Computed values

With r²SCAN+U shifted to the HSE06 gap, we obtain for RaCrF6 in C2/m, #12 a threshold energy for direct absorption of 1 per micrometer of 3.27 eV, a calculated onset energy in excess of the band gap Eg of 0.15 eV, a threshold energy for direct absorption of 10 per micrometer of 5.01 eV, an α at 589 nm (direct transitions only) of 0.00 per μm and an ideal solar cell efficiency for a 0.5 μm thick absorber with direct absorption only of 1.4 %.
Calculations on Ba3LaHf2O9 in P-3m1, #164 with r2SCAN yield a partial DOS of Ba 5d states at EF per eV and Ba atom of 0.039, a partial DOS of La 5d states at EF per eV and La atom of 0.019, a partial DOS of La 4f states at EF per eV and La atom of 0.059, a partial DOS of Hf 5d states at EF per eV and Hf atom of 0.014 and a partial DOS of O 2p states at EF per eV and O atom of 0.96.